an N vacancy near the interface of Al2O3 on GaN(0001) (1.5 Å into the GaN from interface 1, the Ga face, (0001), of GaN against Al2O3, at a site bonded to 4 Ga) was studied in HSE06 hybrid DFT (remark: one site in one model; one charge is only metastable; the defect moves or rebonds away from this site; includes a wider rearrangement of the stack; this method missed its lab check; includes rebonding), where its vertical level above valence band of GaN (charge 0 to +1) equals 1.74 eV, its relaxation energy after the vertical transition (charge 0 to +1) equals 2.16 eV and its mass-weighted displacement ΔQ between the charge states (+1/0) equals 16.8 amu^½ Å.